First-principles data

gallium zinc oxide (amorphous, 1 Ga per 1 Zn), Ga atom (neighbours O at 1.82, 1.83, 1.84 and 1.88 Å; nearest metal Zn at 2.99 Å; 4.72 Å from the defect) at an O vacancy (charge +1; the missing O was bonded to 3 Ga; nearest metals Ga at 1.8 Å, Ga at 2.0 Å, Ga at 2.1 Å, Zn at 3.3 Å and Zn at 3.6 Å) | DFT (r2SCAN) (remark: not checked against measurements; a learned potential made the glass; this method's Ga and In couplings were 30 to 70% too small in two measured radicals; the isotropic part lacks core polarization; this form is never the stable one in HSE06) | isotropic ⁶⁹Ga hyperfine coupling: 69.3 MHz | principal ⁶⁹Ga hyperfine value (smallest in size): 66.7 MHz | principal ⁶⁹Ga hyperfine value (middle in size): 66.9 MHz | principal ⁶⁹Ga hyperfine value (largest in size): 74.3 MHz
bare Cu(111) versus methylated amorphous SiO2 (a model of SiOCH), with 2.8 Si-CH3 and 1.4 OH per nm², initial uptake of bis(ethylcyclopentadienyl)ruthenium after the inhibitor bis(dimethylamino)dimethylsilane (100 Pa; a layer with a one-molecule gap in each cell wherever it stays, which leaves SiOCH with none), precursor at 10 Pa | transition-state theory on optB88-vdW//r2SCAN+rVV10 (no better than guessing on published processes) (remark: r2SCAN+rVV10 missed its lab check on sticking probabilities; first steps on ideal surfaces, not a film's selectivity; one patch of a glass that a learned potential made; the limits are for a further step that takes 1 s or no time; the slab may have a lower form; this approach missed its lab check on selectivity; uptake on Cu(111) may be too high; uptake on SiOCH may be too high) | lower limit of log10 of the uptake rate on Cu(111) over that on SiOCH (150 °C): 9.4 | lower limit of log10 of the uptake rate on Cu(111) over that on SiOCH (250 °C): 9.8 | lower limit of log10 of the uptake rate on Cu(111) over that on SiOCH (350 °C): 7.6 | upper limit of log10 of the uptake rate on Cu(111) over that on SiOCH (150 °C): 18.1 | upper limit of log10 of the uptake rate on Cu(111) over that on SiOCH (250 °C): 13.2 | upper limit of log10 of the uptake rate on Cu(111) over that on SiOCH (350 °C): 10.4